First-principles data

## InO8Re2Tl in #164
r²SCAN results
E_hull: 143 meV atom⁻¹
cohesive energy: 5.10 eV/atom
mass density: 5.02 g/cm³
formation energy with SOC: -1.544 eV/atom